{"formula": "HfTi2O", "sg": "C2/c", "xc": "r2SCAN", "theoretical density [g/cc]": 8.16, "E_compound − E_competing phases [meV atom⁻¹]": 88, "E_coh per atom [eV atom⁻¹]": 6.11, "Fermi-level density of states [per eV per atom]": 0.42}
{"formula": "Rb2InGe4As7", "sg": "Cm", "xc": "HSE06", "phonon mean free path at 50% cumulative lattice thermal conductivity at 300 K (BTE, HSE06) [nm]": 11.0, "four-phonon scattering rate normalized to the total rate for heat-carrying phonons at 300 K (BTE at the HSE06 level) [%]": 16.7}
{"formula": "Ge3P4", "sg": "P-43m", "xc": "r2SCAN", "net magnetization [μB per atom]": 0.00}
{"formula": "Nb3Au(110) surface", "sg": "Pm-3n", "xc": "r2SCAN", "surface energy [J/m^2]": 2.52}
{"formula": "Y6N5F", "sg": "C2/m", "xc": "r2SCAN", "compression modulus [GPa]": 150}
{"formula": "Cu2SiS3", "sg": "P21/c", "xc": "r2SCAN", "net magnetization [μB per atom]": 0.00}
{"formula": "Ni5Al6", "sg": "Immm", "xc": "r2SCAN", "shear modulus [GPa]": 83, "Young's modulus [GPa]": 213}
{"formula": "LaPtAl4", "sg": "Cmcm", "xc": "r2SCAN", "theoretical density [g/cc]": 6.25, "E_compound − E_competing phases [meV atom⁻¹]": 33, "E_coh per atom [eV atom⁻¹]": 4.79, "Fermi-level density of states [per eV per atom]": 0.33}
{"formula": "Sc4ZnS2", "sg": "I4/mmm", "xc": "r2SCAN, with independent particles", "film k at 193 nm": 1.70, "n (film, λ = 193 nm)": 1.58, "thickness giving an optical density (OD) of 3 at a wavelength of 193 nm [nm]": 64}
{"formula": "HfSnO4", "sg": "P2/c", "xc": "HSE06", "cell volume per atom [A^3/atom]": 12.1}
{"formula": "YIr3P", "sg": "P4/nmm", "xc": "r2SCAN", "net magnetization [μB per atom]": 0.00}
{"formula": "Rb5O2F", "sg": "Cmcm", "xc": "r2SCAN", "cell volume per atom [A^3/atom]": 31.9}
{"formula": "Ti2AsTe2", "sg": "R-3m", "xc": "Eliashberg theory (on r2SCAN's linear response, with PBEsol's spin-orbit correction)", "r2SCAN electronic specific heat coefficient γ, including any spin-orbit correction [mJ/(mol K²)]": 6.82, "anisotropic Migdal–Eliashberg critical temperature Tc (r²SCAN, SOC-corrected where applicable) [K]": 0.0, "electron-phonon coupling constant λ": 0.323, "isotropic Eliashberg Tc (r2SCAN, SOC-corrected where applicable) [K]": 0.0, "λ⟨ω²⟩ (r2SCAN, with any SOC correction) [meV²]": 154, "ωln [meV]": 18.5}
{"formula": "TlSr4O5", "sg": "I4/m", "xc": "r2SCAN+rVV10", "ΔEf [eV atom⁻¹]": -2.57}
{"formula": "calcium azide(011) surface", "sg": "Fddd", "xc": "r2SCAN", "surface energy [J/m^2]": 0.24}
{"formula": "Na2Ti3Cl8", "sg": "R-3m", "xc": "Boltzmann equation in r2SCAN+U", "remark": "without scattering by spins", "lattice thermal conductivity anisotropy κ_max/κ_min at 300 K (r2SCAN+U)": 1.49, "smallest eigenvalue of the κ_lat tensor (r2SCAN+U, T = 300 K) [W/(m·K)]": 1.31, "orientation-averaged phonon thermal conductivity at T = 300 K from r²SCAN+U Boltzmann transport calculations [W/(m·K)]": 1.71}
{"formula": "RbAu3Ga2(110) surface", "sg": "Pnma", "xc": "r2SCAN", "work function Φ [eV]": 3.52}
{"formula": "Dy12Ge5S28", "sg": "P1", "xc": "HSE06", "high-frequency dielectric constant ε∞": 6.59}
{"formula": "Y3Pd4", "sg": "R-3", "xc": "r2SCAN", "net magnetization [μB per atom]": 0.00}
{"formula": "Be2PN3", "sg": "Cmc21", "xc": "AMSET without the carriers' screening of phonons (r2SCAN's bands fitted to HSE06's, with spin-orbit coupling)", "p-type carrier mobility at 600 K computed with AMSET [cm² V⁻¹ s⁻¹]": 23, "maximum p-type power factor at 600 K from AMSET [μW/(cm K²)]": 10.8, "AMSET-predicted Seebeck coefficient α at nh = 10¹⁹ cm⁻³ and T = 600 K [μV/K]": 415, "maximum p-type thermoelectric figure of merit at 600 K (assumed κL)": 0.44, "second-best-axis μp at 600 K computed with AMSET [cm² V⁻¹ s⁻¹]": 22, "polar optical phonon scattering rate of holes in the pure crystal at 600 K [per ps]": 64.7}
{"formula": "NbMo3", "sg": "Fm-3m", "case": "(331) surface", "xc": "r2SCAN+rVV10", "work function Φ [eV]": 4.21}
{"formula": "Pr2Rh2Cu", "sg": "C2/c", "xc": "r2SCAN", "remark": "4f moments left out", "net magnetization [μB per atom]": 0.00}
{"formula": "CdGeO3", "sg": "C2/c", "xc": "r2SCAN+rVV10, averaged at 300 K", "direction-averaged hole mass [m0]": 2.88}
{"formula": "Ti3GaN(110) surface", "sg": "Pm-3m", "xc": "r2SCAN", "surface energy [J/m^2]": 2.07}